amorphous SiO2 film surface with an areal OH density of 4.1/nm², HfI4 adsorbed on a full inhibitor layer of (dimethylamino)trimethylsilane (bound by SiMe3(NMe2) + H* → SiC3H9* + C2H7N; 2.8 per nm²), less one molecule per cell,, A = 1.45 nm² per cell by HSE06-D3(BJ)//r2SCAN+rVV10 (remark: not checked against measurements; one patch of a glass that a learned potential made; the slab has a lower form) → molecular E_ads, negative for exothermic adsorption -1.02 eV
clean (100) surface of TiN, bis(cyclopentadienyl)ruthenium adsorbed on a full inhibitor layer of butylphosphonic acid (bound by BuPO3H2 → PC4H10O3* + ½ H2; 5.6 per nm²), A = 1.78 nm² per cell by r2SCAN+rVV10 (remark: not checked against measurements; its electronic state is in doubt) → molecular E_ads, negative for exothermic adsorption -0.45 eV
H-passivated Ge(100)-2×1 with each dimer atom bonded to one H, butanethiol adsorbed, A = 1.28 nm² per cell by optB88-vdW//r2SCAN+rVV10 (remark: not checked against measurements) → molecular E_ads, negative for exothermic adsorption -0.50 eV
pristine Ru(0001), aniline adsorbed, A = 1.01 nm² per cell by r2SCAN+rVV10 → molecular E_ads, negative for exothermic adsorption -3.48 eV
pristine Cu(111), tetrakis(dimethylamido)hafnium adsorbed on a full inhibitor layer of 2,2,6,6-tetramethyl-3,5-heptanedione (enol) (bound by Hthd → C11H19O2* + ½ H2; 1.3 per nm²), less one molecule per cell,, A = 1.48 nm² per cell by rev-vdW-DF2//r2SCAN+rVV10 (remark: not checked against measurements) → molecular E_ads, negative for exothermic adsorption -1.44 eV
β-Si3N4(0001) with 6.0 OH and 6.0 NH per nm², carrying the product of O-H* + Ru(EtCp)2 → O-Ru(EtCp)* + EtCpH, H2 adsorbed, A = 1.50 nm² per cell by HSE06-D3(BJ)//r2SCAN+rVV10 (remark: not checked against measurements; includes a rearrangement of the surface; the slab has a lower form) → molecular E_ads, negative for exothermic adsorption -0.47 eV
pristine W(110), Mo(CO)6 adsorbed on a full inhibitor layer of acetic acid (bound by AcOH → C2H3O2* + ½ H2; 7.4 per nm²), A = 1.48 nm² per cell by r2SCAN+rVV10 (remark: not checked against measurements) → molecular E_ads, negative for exothermic adsorption -0.39 eV
amorphous HfO2 film surface with an areal OH density of 6.7/nm², (cyclopentadienyl)tris(dimethylamido)hafnium adsorbed on a full inhibitor layer of hexanethiol (bound by HexSH + OH* → C6H13S* + H2O; 4.2 per nm²), less one molecule per cell,, A = 1.19 nm² per cell by ωB97M-V//r2SCAN+rVV10 (remark: not checked against measurements; one patch of a glass that a learned potential made; the reference layer relaxed to a lower form) → molecular E_ads, negative for exothermic adsorption -1.07 eV
amorphous Al2O3 film surface with an areal OH density of 7.2/nm², bis(cyclopentadienyl)dihydridomolybdenum adsorbed on a full inhibitor layer of acetic acid (bound by AcOH + OH* → C2H3O2* + H2O; 5.4 per nm²), A = 1.11 nm² per cell by r2SCAN+rVV10 (remark: not checked against measurements; one patch of a glass that a learned potential made; the reference layer relaxed to a lower form; the slab has a lower form) → molecular E_ads, negative for exothermic adsorption -0.64 eV
H-passivated Si(100)-2×1 with each dimer atom bonded to one H, dichlorobis(cyclopentadienyl)hafnium adsorbed, A = 1.18 nm² per cell by rev-vdW-DF2//r2SCAN+rVV10 (remark: not checked against measurements) → molecular E_ads, negative for exothermic adsorption -0.53 eV
amorphous WO3 with 4.1 × 10¹⁴ OH/cm² (model of W native oxide), tricarbonyl(2,3-dimethylbutadiene)ruthenium adsorbed, A = 1.46 nm² per cell by HSE06-D3(BJ)//r2SCAN+rVV10 (remark: not checked against measurements; one patch of a glass that a learned potential made) → molecular E_ads, negative for exothermic adsorption -0.70 eV
hydroxylated m-ZrO2(-111) with 4.5 bridging OH/nm², bis(ethylcyclopentadienyl)ruthenium adsorbed on a full inhibitor layer of 3-hexyne (bound by hexyne + H* → C6H11*; 3.0 per nm²), A = 1.33 nm² per cell by optB88-vdW//r2SCAN+rVV10 (remark: not checked against measurements) → molecular E_ads, negative for exothermic adsorption -0.91 eV